Calculated properties

Formula & Symmetry & Case & Theory & Remark & Result \\
\hline
SiC & No. 216 & V substituting for Si at the Si-core Lomer edge dislocation, Burgers vector 1/2⟨110⟩, line along ⟨110⟩, glide plane (001), core structure: 5/7 ring, one defect per 12.3 Å of line & HSE06 on r2SCAN geometries & the same calculation in r2SCAN missed its lab check in Si; the crystal between the cell's cores is strongly sheared & segregation energy from the bulk (charge state +1) to the dislocation core (charge state 0), Fermi level at mid-gap, sign chosen so that positive means attraction 1.01 eV; E$_{b}$ to the dislocation (q = +1, E$_{b}$ > 0 attractive) 0.61 eV; E$_{b}$ to the dislocation (q = 0, E$_{b}$ > 0 attractive) 1.05 eV \\
bare Ni(111) & - & ordered monolayer of the amine C10H6F17N (R-NH2 → RNH2*, R = 1H,1H,2H,2H-perfluorodecyl), 2.4 molecules per nm², 1 per cell & optB88-vdW on rev-vdW-DF2 geometries & not checked against measurements & monolayer formation energy per molecule from the uncoated substrate and the vapor (negative values favorable) -2.28 eV \\
gas-phase protolysis SiH3N(CH3)2 + (CH3)3CNH2 → SiH2(N(CH3)2)(NHC(CH3)3) + H2 & - & - & ωB97X-D3(BJ) & - & reacting Si-H bond length in reactant 1 1.49 Å; Mayer bond order of the first reactant's reacting silicon–hydrogen bond 0.95; Si partial charge in the first reactant (Hirshfeld scheme) 0.34 e; length of the reacting H–N bond in the second reactant 1.02 Å; second-reactant Mayer bond order for the H–N bond that undergoes reaction 0.99 \\
NbB2 & P6/mmm & Y migration by the vacancy mechanism, on Nb's site, paired with a vacancy of Nb & optB86b-vdW on r2SCAN geometries & not checked against measurements & solute–vacancy binding energy (positive = attractive) 0.03 eV \\
transition state for conversion of RuCl₄ and N₂H₄ into Ru(NH₂NH)Cl₃ and HCl by homogeneous vapor-phase protonolysis & - & on the triplet surface & ωB97X-D3(BJ) & - & absolute value of the imaginary frequency 522 cm-1; sum of Hirshfeld charges on the atoms of the first reactant -0.29 e; net spin population (α − β) on the first reactant moiety 1.96 \\
wurtzite GaN & No. 186 & In–Li complex (In$_{Ga}$–Li$_{Ga}$), charge 0, spin 1, about C1 symmetry, nucleus: Ga with 4 N at 1.91 to 1.96 Å, 1.96 Å from the atom with the most spin & r2SCAN on HSE06 geometries & the isotropic part lacks core polarization; in a test radical the isotropic part was over 25% off the all-electron value & ⁶⁹Ga isotropic hyperfine coupling -48.0 MHz; dipolar hyperfine coupling T(⁶⁹Ga) (A∥ = A$_{iso}$ + 2T) 1.12 MHz \\
solid Fe(C10H12O)(CO)3 (C10H12O has SMILES CC(=O)C=CC1=CCCC=C1) & - & crystal of discrete molecules packed in P21/c, 4 f.u. in the primitive cell & r2SCAN+rVV10//rev-vdW-DF2 & the same calculation in rev-vdW-DF2 missed its lab check on differences between like compounds & magnitude of the static lattice energy (vibrations neglected) 126.9 kJ mol⁻¹; sublimation enthalpy ΔH$_{sub}$ at 298 K 121.4 kJ mol⁻¹ \\
amorphous InGaZnO_x (In/Ga/Zn molar ratio 2/3/1) & - & Ga atom (bonded to 4 O; to 5 O without the defect; 3.69 Å from the defect) at interstitial H (charge -1; as H on metal; nearest metals In at 1.9 Å, In at 2.0 Å, Ga at 3.0 Å, Ga at 3.2 Å and In at 3.4 Å) & LAK on r2SCAN geometries & such values missed their lab check; a learned potential made the glass; the structure isn't a minimum in HSE06; usually not the lowest form at this charge & nuclear quadrupole coupling constant C_Q of ⁷¹Ga -17.7 MHz \\
monoclinic HfO$_{2}$ & No. 14 & C–La complex (C$_{O}$–La$_{Hf}$), O site type: 3 × Hf at mean 2.08 Å, spin polarization 1 μB at q = +2 and 2 μB at q = +1, metastable minimum used for q = +1 & HISS & it has rearranged away from the named sites; one charge is never the lowest (negative U); the host also self-traps holes; such values missed their lab check & vertical photoluminescence energy for hole capture at charge +1 3.51 eV; vertical photoionization energy for hole emission from charge state +2 5.78 eV \\
Σ51 (551)[1-10] symmetric tilt grain boundary in fcc Cu & - & uniaxial strain normal to the GB at 0 K (transverse lattice clamped), 48-site bicrystal supercell, 2.5 Å minimum lateral extent, 12 Å between boundaries & DFT-PBEsol & not checked against measurements; the boundary rearranged before its highest stress; too small to tell from the scatter between runs & change in ideal tensile strength relative to the perfect crystal pulled the same way in its primitive cell -9.4 % \\
free-standing (001) slab of polar orthorhombic (Pca21) Hf$_{0.5}$Zr$_{0.5}$O$_{2}$ with 6 cation layers & - & polar axis c, Hf and Zr in alternate planes, 1×2 cell, with 2 × (OH⁻ added on the positive face and H⁺ added on the negative face), doped with 1 La for Hf and 1 F for O per 53 Å² cell, dopants in the outermost cation layer at the polarization's negative face & r2SCAN+rVV10 & not checked against measurements & lanthanum dissolution energy (hexagonal La$_{2}$O$_{3}$ + HF in, monoclinic HfO$_{2}$ + H$_{2}$O out) -2.832 eV per La \\
CH2CH adsorbed on Al-terminated NiAl(100) & - & - & optB88-vdW//rev-vdW-DF2 & the same calculation in rev-vdW-DF2 missed its lab check & formation energy (reference species: CH$_{4}$(g), H$_{2}$(g)) 1.12 eV \\
gas-phase dissociative ionization e⁻ + Pt(CO)3(SMe2) → Pt(CO)2(SMe2) + CO⁺ + 2 e⁻ & - & - & r2SCAN-D4//ωB97X-D3(BJ) & not checked against measurements & thermodynamic threshold (T = 0 K) 14.75 eV \\
interstitial O near the interface of HfO2/SiO2 on Si(110) & - & 1.1 Å into the amorphous SiO2 from interface 1, the upper (110) face of Si against SiO2, bonded to 2 Si at charge 0, bonded to 2 Si at charge -2 & DFT-HSE06 & one site in one model; one charge is only metastable; its rebonding leaves an atom further out short of a bond; the defect moves or rebonds away from this site; this method missed its lab check & E(0/-1) − E$_{V}$, with E$_{V}$ of Si 4.78 eV; E$_{C}$ − E$_{t}$ (0/-1, Si) -3.65 eV; thermodynamic transition level ε(0/-1) relative to the valence band maximum of amorphous SiO$_{2}$ 8.36 eV; E$_{CBM}$(a-SiO$_{2}$) − ε(0/-1) -0.88 eV; thermodynamic transition level ε(0/-1) relative to the valence band maximum of amorphous HfO$_{2}$ 7.63 eV; E$_{CBM}$(a-HfO$_{2}$) − ε(0/-1) -2.08 eV \\
amorphous In-Ga-Zn oxide (In:Ga:Zn = 1:4:1) & - & O atom (bonded to 1 In and 2 Ga; to 2 Ga and 1 Zn without the defect; 2.51 Å from the defect) at an O vacancy (charge +2; the missing O was bonded to 1 In and 2 Ga; nearest metals Ga at 2.1 Å, In at 2.1 Å, Ga at 2.6 Å, Ga at 3.0 Å and In at 3.5 Å) & LAK on r2SCAN geometries & such values missed their lab check; a learned potential made the glass & electric quadrupole coupling constant C_Q of the O-17 nucleus -3.85 MHz \\
cubic BAs & - & substitutional vanadium impurity at the B site & DFT-r2SCAN & - & V–B nearest-neighbour bond length for charge 0 2.14 Å; Δr(V) from the lattice site, q = 0 1.95 Å; V–B nearest-neighbour bond length for charge -1 2.22 Å; Δr(V) from the lattice site, q = -1 1.88 Å \\
the aqueous cleavage of the Si-O bond of Si(OH)3-OH by H3PO4 & - & 6 further explicit waters, etchant at 1 mol/L, associative path & ωB97M-V/C-PCM//B3LYP-D4 & this method missed its lab check & effective activation Gibbs energy at 25 °C (maximum rise above the lowest preceding minimum, reactants included) 71.3 kJ mol⁻¹; log₁₀(k$_{TST}$/s⁻¹) per bond (25 °C, [etchant] = 1 M) 0.3 \\
amorphous InGaZnO_x (In/Ga/Zn molar ratio 1/3/6) & - & O atom (bonded to 1 Ga and 2 Zn; 3.02 Å from the defect) at an O vacancy holding one H (charge -1; as H on metal; the missing O was bonded to 1 Ga and 3 Zn; nearest metals Zn at 1.5 Å, Ga at 1.7 Å, Zn at 2.0 Å, Zn at 2.3 Å and Ga at 3.4 Å) & HSE06 on r2SCAN geometries & such values missed their lab check; a learned potential made the glass; metals trap two of the electrons, and in HSE06 such forms are almost never as stable as charge +1 & electric quadrupole coupling constant C_Q of the O-17 nucleus 4.67 MHz \\
reaction SiF* + H* → HF* + Si* on Pt(111) & - & - & optB88-vdW//rev-vdW-DF2 & the same calculation in rev-vdW-DF2 missed its lab check & ΔE‡ from the separately adsorbed reactants 2.07 eV \\
NH$_{2}$ adsorbed on a (10-15) ruthenium surface already carrying 1.8 acetylacetonate groups per square nanometer & - & 1.69 nm² cell, acac: acetylacetonate & RPBE//rev-vdW-DF2 & the same calculation in rev-vdW-DF2 missed its lab check on clean surfaces & formation energy (reference species: NH$_{3}$(g), H$_{2}$(g)) -0.51 eV \\
acid hydrolysis of the Hf–N bond by aqueous H$_{3}$O⁺ in the Hf(OH)$_{3}$-NH$_{2}$ cluster model of an oxidized hafnium nitride surface & - & microsolvated by 3 additional H2O, c(etchant) = 1 mol/L, bond hydrolysis & ωB97M-V/SMD//B3LYP-D4 & this method missed its lab check; includes the metal's uptake of water; the metal may hold too few waters & Gibbs free energy of the reactant complex relative to the separated reactants at 25 °C -137.0 kJ mol⁻¹; Gibbs energy of activation Δ‡G from separated reactants (hafnium–nitrogen bond cleavage, T = 25 °C) -94.1 kJ mol⁻¹; Gibbs free energy change from the separated reactants to the product complex at 25 °C -149.6 kJ mol⁻¹ \\
monoclinic ZrO$_{2}$ & - & substitutional Ta impurity at the Zr site (Ta$_{Zr}$), spin state with total moment 0 μB for defect charge +1 and 1 μB for defect charge 0 & DD-r2SCAN & such barriers missed their lab check, and real ones can be far lower & Marcus barrier for electron capture in charge state +1 0.01 eV \\
Ti-site Be in amorphous Ti$_{35}$Al$_{15}$N$_{50}$ & - & unweighted average over sites & DFT-r2SCAN & not checked against measurements; a learned potential made the glass & substitutional defect formation energy (bulk Be and bulk Ti reservoirs) 1.37 eV \\
amorphous SiO$_{2}$ (1.4 free OH nm⁻²) & - & one impact of a neutral 5 eV F atom, normal incidence, impact line 0.34 Å from an O atom 0.6 Å below the top and 1.46 Å from a Si atom 1.2 Å below the top, slab at 0 K, at peak force on the projectile & RPBE on r2SCAN geometries & not checked against measurements; one trajectory, not a mean; a learned potential made the glass & potential energy relative to the slab at rest and the projectile at infinity 2.33 eV \\
a free-standing (011) film of 8 cation layers cut from polar orthorhombic (Pca21) Hf0.5Zr0.5O2 & - & polar axis c, Hf and Zr in alternate planes, with 2 H2O taken up on each face per 37 Å² cell & one-shot HSE06 on r2SCAN+rVV10 orbitals and geometries & not checked against measurements; the bare film is only metastable; it may have no barrier to the lower form; sensitive to the arrangement of H; only metastable & ionization energy shift with respect to the bare film (referenced to the bulk band edge, average of both faces) -0.37 eV \\
near-interface Ga_Hf in an a-HfO$_{2}$/a-InGaZnO$_{4}$ stack & - & 7-coordinated site (all O) in amorphous HfO$_{2}$, 5.9 Å away from interface 2 & TASK & one site in one model; shallow levels aren't counted & preferred charge state for a Fermi level at the valence band top of amorphous InGaZnO$_{4}$ 1 e; q at E$_{F}$ = E$_{CBM}$ of amorphous InGaZnO$_{4}$ -1 e \\
regular Al-O bond near the interface of amorphous Al$_{2}$O$_{3}$ on SnO(001) & - & 0.4 Å into the amorphous Al2O3 from interface 1, total charge 0, reaction: Al-O + HF → Al-F + H-O & RPBE & one path at one site in one model; the bonds that change differ from those named; an end point may not be fully relaxed; may include a change elsewhere in the stack; more than one step, with one saddle converged; HSE06 and r2SCAN have different tops; not checked against measurements & relative energy of the transition state (zero: separated neutral site and HF gas molecule) 1.49 eV \\
gaseous Nb(OH)4 & - & name: tetrahydroxoniobium & binary-encounter-Bethe (BEB) theory on G0W0 levels//ωB97X-D3(BJ) & not checked against measurements & total ionization cross section at an incident electron energy of 50 eV 12.3 Å²; total ionization cross section at an incident electron energy of 70 eV 13.5 Å²; total ionization cross section at an incident electron energy of 100 eV 13.6 Å²; total ionization cross section at an incident electron energy of 200 eV 11.4 Å²; total ionization cross section at an incident electron energy of 500 eV 7.05 Å²; total ionization cross section at an incident electron energy of 1000 eV 4.36 Å² \\
amorphous InGaZnO_x (In/Ga/Zn molar ratio 1/3/2) & - & O atom (bonded to 1 In, 2 Ga and 1 Zn at 1.86 to 2.45 Å), undefected host, quenched structure no. 8 & HSE06 on r2SCAN geometries & such values missed their lab check; a learned potential made the glass; the sign means little, as η is near 1 & electric quadrupole coupling constant C_Q of the O-17 nucleus -2.18 MHz \\
α-Al2O3 & R-3c & Na on Al's site, charge 0, spin 1, about C1 symmetry, nucleus: Al with 6 O at 1.81 to 2.02 Å, 1.88 Å from the atom with the most spin, mean of 2 alike & DFT-HSE06 & the isotropic part lacks core polarization & aluminum-27 A-tensor principal value closest to zero -12.4 MHz; intermediate-magnitude principal value of the ²⁷Al hyperfine tensor -13.8 MHz; aluminum-27 A-tensor principal value with the largest magnitude -14.0 MHz \\
MoSi$_{2}$ & No. 139 & interstitial F diffusion, at the highest-energy saddle point for 3D diffusion, F coordinated by 2 Si and 2 Mo & DFT-r2SCAN & - & nearest F–Si separation 1.92 Å; nearest F–Mo separation 2.07 Å; distance from F to the nearest ideal Si lattice site 1.51 Å; fluorine hopping distance 1.88 Å \\
an O vacancy with added NH near the interface of monoclinic HfO2(001) on amorphous SiO2 & - & 0.7 Å into the monoclinic HfO2 from interface 1 & DFT-HSE06 & one site in one model; the passivant doesn't stay bonded at the defect; the defect moves or rebonds away from this site; this method missed its lab check & trap energy above the monoclinic HfO$_{2}$ valence band, +4/+3 transition 1.11 eV \\